{"formula": "(La, Na) co-doped SrZrO₃ perovskite (1 La and 1 Na on Sr sites per 8 f.u.)", "case": "lowest-energy ordering sampled, stress-free Pm structure, pseudocubic axes labeled so that a ≤ b ≤ c", "xc": "PBEsol on r2SCAN+rVV10 geometries", "remark": "not checked against measurements", "a-axis Born effective charge averaged over the Na atoms [e]": 1.24, "average Born dynamical charge of Na along b [e]": 1.17, "average Born effective charge of Na along the c axis [e]": 1.13, "a-axis Born effective charge averaged over the Zr atoms [e]": 5.90, "average Born dynamical charge of Zr along b [e]": 5.90, "average Born effective charge of Zr along the c axis [e]": 5.86}